First-principles data

According to r²SCAN+rVV10, InGaTe<sub>5</sub> (space group I-4) has a density of 5.92 g/cm³, an energy above competing phases of 5 meV/atom and a cohesive energy of 2.89 eV/atom.

According to DFT (r2SCAN), Al<sub>2</sub>(CN<sub>2</sub>)<sub>3</sub> (space group C2/m) has a density of 2.48 g/cm³, an energy above competing phases of 96 meV/atom and a cohesive energy of 5.84 eV/atom.

According to r²SCAN+rVV10, NaLaPo<sub>2</sub> (space group R-3m) has a density of 6.63 g/cm³, an energy above competing phases of -35 meV/atom and a cohesive energy of 3.94 eV/atom.

According to DFT (r2SCAN), NiRhBiTe (space group P3m1) has a density of 10.52 g/cm³, an energy above competing phases of 143 meV/atom, a cohesive energy of 3.83 eV/atom and a states at Fermi level of 0.68 per eV per atom.

At the rev-vdW-DF2 level, Pb<sub>7</sub>PtI<sub>16</sub> (space group P-1) (no spin) shows a density of 6.09 g/cm³.

According to r²SCAN+rVV10, Pa3PbB (space group Pm-3m) has a density of 13.00 g/cm³, an energy above competing phases of 196 meV/atom, a cohesive energy of 6.07 eV/atom and a states at Fermi level of 1.14 per eV per atom.

According to DFT (r2SCAN), Rh<sub>6</sub>Sn<sub>5</sub>B<sub>2</sub> (space group P-62m) has a density of 9.71 g/cm³, an energy above competing phases of -13 meV/atom, a cohesive energy of 5.19 eV/atom and a states at Fermi level of 0.25 per eV per atom.

According to r²SCAN+rVV10, InHf<sub>2</sub>Te<sub>4</sub> (space group R3m) has a density of 7.76 g/cm³, an energy above competing phases of 72 meV/atom, a cohesive energy of 4.49 eV/atom and a states at Fermi level of 0.43 per eV per atom.

According to DFT (r2SCAN), TbCoGa<sub>5</sub> (space group P4/mmm) has a density of 7.94 g/cm³, an energy above competing phases of -2 meV/atom and a states at Fermi level of 0.26 per eV per atom.

According to r²SCAN+rVV10, LiSr<sub>2</sub>Cu<sub>3</sub>Se<sub>4</sub> (space group Pmn2<sub>1</sub>) has a density of 5.62 g/cm³, an energy above competing phases of 52 meV/atom and a cohesive energy of 4.06 eV/atom.

According to DFT (r2SCAN), La2ZnTiO6 (space group Fm-3m) has a density of 6.66 g/cm³, an energy above competing phases of 90 meV/atom and a cohesive energy of 6.29 eV/atom.

According to r²SCAN+rVV10, LaScSe<sub>3</sub> (space group Pnma) (no spin) has a density of 5.46 g/cm³ and a cohesive energy of 5.50 eV/atom.